Simulation summary

compound, symmetry, method, result
Ge4TeSe3, Pmn2_1, r2SCAN+rVV10, a-axis hole effective mass 0.11 mₑ; hole effective mass along the b axis 0.14 mₑ; hole effective mass along the c axis 2.1 mₑ
SrKGeCl5, C2/c, r2SCAN+rVV10, magnitude of the Sr quadrupole coupling constant 46.0 MHz; highest zero-field quadrupole resonance frequency of the Sr nuclei 7.25 MHz; germanium electric field gradient (V_zz) -7.20 ×10²¹ V/m²; η_Q(Ge) 0.30; magnitude of the Ge quadrupole coupling constant 34.1 MHz; highest zero-field quadrupole resonance frequency of the Ge nuclei 5.65 MHz